With DFT-PBEsol, we obtain for MgZnSn2O6 (space group R3) (-1.2% biaxial strain in the (0001) plane) a strain component in the direction normal to (0001) of 1.048 %.
With DFT-PBEsol, we obtain for AlGaInP3 (space group No. 156) (+1% (0001) biaxial strain) a strain component in the direction normal to (0001) of -0.530 %.
With PBE+D3(BJ), we obtain for CdI2-type Br2Mg (-1% (0001) biaxial strain) a strain component in the direction normal to (0001) of 0.587 %.
With PBE+D3(BJ), we obtain for VSnS4 (space group P3m1) (-0.75% biaxial strain in the (0001) plane) a strain component in the direction normal to (0001) of 0.480 %.
With DFT-PBEsol, we obtain for Al2InN3 (space group No. 156) (-1.5% (0001) biaxial strain) a strain component in the direction normal to (0001) of 0.698 %.
With PBE+D3(BJ), we obtain for CuI4In (space group No. 166) (+1.5% (0001) biaxial strain) a strain component in the direction normal to (0001) of -1.415 %.
With r2SCAN+D3(BJ), we obtain for HfS6Sn2 (space group No. 164) (-2% (0001) biaxial strain) a strain component in the direction normal to (0001) of 1.177 %.
Calculations on MoO4W (space group No. 187) (+2% (0001) biaxial strain) with PBE+D3(BJ) yield a strain component in the direction normal to (0001) of -0.657 %.